DFT results

ordered PdIn₀.₂₅Ga₀.₇₅Sn (space group P4̄3m, #215); HSE06; heat of formation -0.49 eV per atom
Lu2In2GaN5 (space group R-3m); MACE-MPA-0 (machine-learned potential); heat of formation -0.67 eV per atom
ordered KNa₀.₅Li₀.₅Te₀.₅Se₀.₅ (space group I2₁2₁2₁, #24); LDA; heat of formation -1.18 eV per atom
Ga2Hf2O7 (space group C2/m); HSE06; heat of formation -2.65 eV per atom
AlBTi₂Zr (space group P4/mmm, #123); r2SCAN+SOC; heat of formation -0.43 eV per atom
GeSc₃Se₂ (space group Immm, #71); PET-OMAD-S (machine-learned potential); heat of formation -1.50 eV per atom
Ag₂HgSe₄Sn (space group I4̄2m, #121); SevenNet-l3i5 (machine-learned potential); heat of formation -0.25 eV per atom
AgBiPb (space group C2/m, #12); HSE06; heat of formation 0.06 eV per atom
SnSi5 (space group Imm2); PET-OMAD-S (machine-learned potential); heat of formation 0.07 eV per atom
WMoRhAg (space group Pmmm); GAM; heat of formation 0.50 eV per atom
Ca₂CdO₃ (space group P3̄m1, #164); LDA; heat of formation -2.72 eV per atom
CHf₃N₂ (space group I4/mmm, #139); BEEF-vdW; heat of formation -1.51 eV per atom
La3Tl2Ga (space group P-3m1); LDA; heat of formation -0.50 eV per atom
Pd₂PtTe₆ (space group R3̄, #148); LDA; heat of formation -0.34 eV per atom
RbHCl2 (space group I4/mcm); r2SCAN+D4; heat of formation -1.49 eV per atom
BNi₂Rh₄Ti₂ (space group I4/mmm, #139); HSE06; heat of formation -0.75 eV per atom
ordered In₁.₅Al₀.₅O₃ (space group P6̄m2, #187); rSCAN (remark: doubtful: it includes the strain energy of another functional's geometry); heat of formation -2.16 eV per atom
Ga₃Sb₂ (space group P3̄m1, #164); SCAN; heat of formation 0.07 eV per atom
In2BiSbS6 (space group Pmn21); r2SCAN; heat of formation -0.59 eV per atom
AlAuCaLi (space group Cmc2₁, #36); r2SCAN; heat of formation -0.57 eV per atom
Si₂Ta₃Zr (space group Fmm2, #42); LDA (remark: doubtful: it includes the strain energy of another functional's geometry); heat of formation -0.62 eV per atom
Cd₂S₃SeSn (space group Cm, #8); PBEsol; heat of formation -0.50 eV per atom
BiOsSb (space group Pmn2₁, #31); PBEsol; heat of formation 0.18 eV per atom
Cl₄Cs₂Sr (space group I4/mmm, #139); HSE06; heat of formation -2.35 eV per atom
ordered Ga₀.₈₇₅Al₀.₁₂₅ (space group P6̄m2, #187); LDA (remark: doubtful: it includes the strain energy of another functional's geometry); heat of formation 0.05 eV per atom
AlAu₂CaMg (space group I4̄m2, #119); BEEF-vdW; heat of formation -0.57 eV per atom
PtTa (space group Amm2, #38); r2SCAN+rVV10 (remark: doubtful: it includes the strain energy of another functional's geometry); heat of formation -0.55 eV per atom
CuGa₂SrZn (space group I4̄m2, #119); r2SCAN; heat of formation -0.36 eV per atom
Ga3AlP2Sb2 (space group P3m1); r2SCAN; heat of formation -0.33 eV per atom
Ag₄Ga₂ScZr (space group P6̄m2, #187); r2SCAN; heat of formation -0.20 eV per atom
Cl₆RbV (space group C2/m, #12); PET-OMat-S (machine-learned potential) (remark: doubtful: it relaxed to a cell whose proportions differ from the given one's by over 8%); heat of formation -1.44 eV per atom
Cl₆MgSbTl (space group P312, #149); PBEsol; heat of formation -1.27 eV per atom